HSE03 gives Al4Sb3P (space group P-43m) a calculated band gap of 1.3 eV.
PBE+D3(BJ) predicts that ordered Hf0.5Zr0.5Cl4 (space group P2) (+1.5% biaxial (001) strain at constant perpendicular cell length) has a calculated band gap of 3.6 eV.
PBE predicts that ZrSiC2 (space group P63mc) (-0.75% biaxial strain in the (0001) plane) has a calculated band gap of 0.8 eV.
HSE06 predicts that Sc2In3AlN6 (space group Pm) (uniaxial [100] strain of -1%) has a calculated band gap of 2.9 eV.
PBE predicts that Al3B5C (space group Amm2) (+3% biaxial (001) strain at constant perpendicular cell length) has a calculated band gap of 0.0 eV.
HSE06@PBE gives ordered Ga0.75Al0.25P (space group Cm) (+1% (010) biaxial strain) a calculated band gap of 2.2 eV.
Experiment gives GaP (F-43m) a band gap of 2.27 eV. LDA gives GaP (space group R-3m) a calculated band gap of 0.7 eV.
PBEsol predicts that Cs2InBiCl6 (space group P4/mmm) (at the lattice parameters of Cs2AuBiCl6) has a calculated band gap of 0.0 eV.